Simulation summary

A Br atom (bonded to 3 Ru of the surface) of adsorbed atomic Br on O(2×2)/Ru(0001) surface with hcp-site O at 1/4 ML coverage (at a coverage of 0.99/nm²) was studied in RPBE ΔSCF on r2SCAN+rVV10 geometries, where its core-level Br 3d5/2 binding energy (from the Fermi level, calibrated to one measured line) equals 69.22 eV.
A Br atom (bonded to Al; accepting an H bond from O; one of 2 alike) of intact adsorbed AlBr3 on SiO2(101) (α-cristobalite, single SiOH: 4.9 nm⁻²) (at a coverage of 0.61/nm²) was studied in r2SCAN ΔSCF on r2SCAN+rVV10 geometries (remark: its lab check passed, but had no case like this), where its core-level Br 3d5/2 binding energy (from the vacuum level of the adsorbate-free surface, calibrated to one measured line) equals 75.19 eV.
A Br atom (bonded to Br) of intact adsorbed Br2 on β-Si3N4(0001) with 6.0 NH2 and 6.0 NH per nm² (coverage 0.67 per nm²) was studied in PBEsol ΔSCF on r2SCAN+rVV10 geometries (remark: its lab check passed, but had no case like this; less sure, as electrons probably drifted into a level that the hole pulls down), where its core-level Br 3d5/2 binding energy (from the vacuum level of the adsorbate-free surface, calibrated to one measured line) equals 72.73 eV.